Q: What does DFT (PBEsol) give for the platinum copper sulfide PtCuS2 [P4/mmm, tetragonal]?
A: The volume is 14.9 Å³/atom.

Q: What does DFT (PBEsol) give for a (11-20) slab of copper chromium selenide CuCrSe2 [R3m, rhombohedral] (3.7 Å film)?
A: The density of states within about 0.2 eV of the Fermi level is 0.471 states/eV per atom, the spin polarisation near the Fermi level is 100 % and the largest spin moment on one atom is 2.810 μB.

Q: What does RPBE give for the lanthanum yttrium aluminum oxide LaY2AlO6 [Cmc21, orthorhombic] (remark: doubtful: it includes the strain energy of another functional's geometry)?
A: The energy of mixing from La3AlO6 and Y3AlO6 in the Cmc21 structure is 7.910 meV/atom.

Q: What does DFT (PBEsol) give for Mg-site Li (site 3 of 5) in ordered Mg0.875Zn0.125O [P2/m, monoclinic] (7.14% Li) (remark: doubtful: the moment doesn't fit the electron count, so bands are partly filled on this k-mesh)?
A: The net spin moment of the cell is 0.877 μB and the largest spin moment on one atom is 0.111 μB.

Q: What does r2SCAN meta-GGA give for the (001) surface of Pb3SSe2 [Immm] (19.6 Å film)?
A: The ionization potential is 4.66 eV.

Q: What does MACE-MPA-0 (machine-learned potential) give for a (001) slab of magnesium hafnium oxide MgHf2O5 [Cmcm, orthorhombic] (10.5 Å film)?
A: The surface energy is 1.63 J/m2.

Task: estimate the DFT-LDA result for GaCaGeH [P3m1, trigonal] (remark: doubtful: it includes the strain energy of another functional's geometry).
Answer: formation energy -0.57 eV/atom

Q: What does PET-MAD-S 1.6+D3(BJ) (machine-learned potential) give for ordered Hf0.5Zr0.5Br4 [P2, monoclinic]?
A: The bulk modulus is 13 GPa.